Computed values

Compound	Space group	System	Theory	Remark	Incompressibility [GPa]
Fe6PtPd	P-6m2, hexagonal	-	EAM (force field)	-	145
Co3ZrTi2	P4/mmm, tetragonal	-	DFT (r2SCAN)	-	180
HfAgZn2	Fm-3m	on the lattice of LaAgZn2	DFT (r2SCAN)	-	27
HgZrMg	P4/nmm, tetragonal	in the MgZrZn lattice	PET-MAD-S 1.6 (machine-learned potential)	doubtful: it relaxed to a cell whose proportions differ from the given one's by over 8%	98
MoLi2K2O4	C2/m, monoclinic	-	CHGNet 0.3.0 (machine-learned potential)	-	46
Hf3GeC2	P6_3/mmc, hexagonal	-	PET-MAD-S 1.6 (machine-learned potential)	-	176
CdPb2NSb	P4/mmm, tetragonal	-	PET-OMat-S (machine-learned potential)	-	60
Fe3Pt8	C2/m	-	EAM (force field)	-	272
YGa2ScN4	Pmm2, orthorhombic	-	PET-OMat-S (machine-learned potential)	-	134
NiV4	Fmmm, orthorhombic	at 12 GPa	DFT (PBEsol)	-	252
SrRaSTe	R3m, rhombohedral	in the BaSrSTe lattice	DFT (r2SCAN)	-	45
MgCoAu2B	P4/mmm	-	PET-OMat-S (machine-learned potential)	-	130
ordered SrMg0.25Zn0.75Ge	Imm2, orthorhombic	-	DFT (PBEsol)	-	46
ordered Hf0.5Zr0.5V3Ge2	Amm2, orthorhombic	-	PET-OMat-S (machine-learned potential)	-	156
TaCu	Cmcm	-	hybrid DFT (HSE06)	-	171
ordered Hf1.5Zr0.5NTe	P3m1, trigonal	-	DFT (PBEsol)	-	156
ordered Mg0.5Cd0.5BeS2	P3m1, trigonal	-	DFT (r2SCAN)	-	72
IrLaGe2	Cmcm, orthorhombic	-	PET-OMat-S (machine-learned potential)	-	98
ordered Cs0.5Rb0.5CdSb0.5As0.5	P1, triclinic	-	PET-OMAD-S (machine-learned potential)	-	20
B2PSb	P3m1, trigonal	-	PET-MAD-S 1.6 (machine-learned potential)	-	136
Ta5W4Mo	P4/mmm	-	DFT (r2SCAN)	-	254
MnTi	P4/nmm, tetragonal	-	BEEF-vdW	doubtful: it relaxed to a cell whose proportions differ from the given one's by over 8%	163
Ir2CoLa6Ba3	P-31m, trigonal	-	MACE-MPA-0 (machine-learned potential)	-	24
NiAg2Cu2Al5	Cm	-	PET-OMat-S (machine-learned potential)	-	102